[HSE06] Cd2OS in Cm, No. 8, neutral vacant S site (site 1 of 2), supercell size: 32 atoms, reference: pure elements: formation energy E_f = 2.4 eV
[PBEsol] Hf2Nb2CN2 in Imm2, No. 44: frequency of the lowest Γ-point optical mode (negative values denote imaginary frequencies) = 127.3 1/cm